TaMo3 in Fm-3m was studied in r²SCAN, where its shear modulus μ equals 108 GPa and its E-modulus equals 285 GPa.